Calculated properties

Ba3MoO6 [P21/c] | hybrid DFT (HSE06) | calculated direct band gap 3.65 eV | calculated Eg (with SOC) 3.52 eV
CoNb₂Se₄S₂ [C2/m] | r²SCAN+rVV10 | net magnetization 0.0 μB per atom
Y₂Ir₃AuSi₄ [P4̄m2] | DFT (r2SCAN) | real relative permittivity (n² − k²) at 633 nm -4.4 | optical dielectric constant (imaginary part, 633 nm) 12
AcSc(BO₃)₂ [R3̄] | DFT (r2SCAN) | mn* parallel to the (001) plane 2.7 m_0 | effective mass of electrons along the crystallographic c axis 3.4 m_0